Relaxed structures from a DFT study of the aqueous cleavage of the Ta-O bond of TaO(OH)2-OTaO(OH)2 (a cluster model of Ta2O5) by acid hydrolysis with H3O⁺; 6 further explicit waters, hydrolysis

They can include metastable forms and fragments. Learned potentials proposed many of the starting structures.

The products' complex (19 H, 14 O and 2 Ta atoms, charge +1, singlet), relaxed in B3LYP-D4 in a continuum of water:
35
pbc="F F F"
O -0.396 -1.652 1.663
Ta -0.058 -2.858 0.087
O 0.179 -4.312 1.349
O 0.653 -3.939 -1.369
O 1.759 -1.953 0.102
Ta 1.08 2.082 0.548
O 2.13 0.294 1.259
O 2.675 2.968 -0.108
O 1.078 0.97 -1.102
O -0.62 0.878 1.153
O -0.236 3.346 0.042
O -2.59 0.584 -0.644
O 1.413 2.673 2.342
O -0.521 -1.107 -1.149
O -2.188 3.025 -1.823
O -1.906 -3.236 -0.362
H -0.041 -4.229 2.289
H 1.578 -4.091 -1.608
H 2.948 2.946 -1.037
H 1.901 0.756 -1.567
H -3.51 0.414 -0.391
H 2.22 0.138 2.212
H -0.487 -0.1 1.393
H 1.991 -0.615 0.797
H -0.959 3.278 -0.633
H -2.587 1.428 -1.155
H -1.424 0.884 0.567
H 1.982 2.408 3.079
H 2.353 -2.068 -0.654
H -1.401 -0.666 -1.062
H 0.141 -0.349 -1.145
H -2.903 3.682 -1.823
H -1.845 3.023 -2.732
H -2.487 -2.825 -1.018
H 0.077 -1.78 2.498

The reactants' complex (19 H, 14 O and 2 Ta atoms, charge +1, singlet), relaxed in B3LYP-D4 in a continuum of water:
35
pbc="F F F"
O -1.301 -1.665 -1.983
Ta -1.379 -1.231 -0.079
O -2.953 -2.332 0.272
O -2.634 0.345 -0.07
O -0.015 0.118 -0.307
Ta 0.907 1.8 -0.079
O 0.791 1.93 1.821
O 2.642 0.998 -0.168
O 1.35 3.639 -0.447
O 2.425 -1.554 0.875
O -1.222 2.528 -0.133
O -1.325 -0.785 2.133
O 0.697 1.781 -2.296
O -0.142 -2.629 0.543
O 0.47 -0.448 -3.622
O 1.162 -0.463 3.041
H -3.89 -2.102 0.333
H -3.54 0.281 0.263
H 2.715 0.055 0.121
H 1.104 4.285 -1.124
H 3.101 -2.247 0.903
H 0.947 1.14 2.397
H -1.881 -2.345 -2.359
H -1.884 1.762 -0.127
H -1.476 3.134 -0.846
H -1.795 0.027 2.382
H -0.415 -0.718 2.539
H 0.639 0.917 -2.821
H 1.19 2.425 -2.827
H 1.582 -2.005 0.63
H -0.233 -3.121 1.372
H 1.293 -0.96 -3.611
H -0.165 -0.962 -3.059
H 1.768 -0.912 2.401
H 1.467 -0.687 3.933
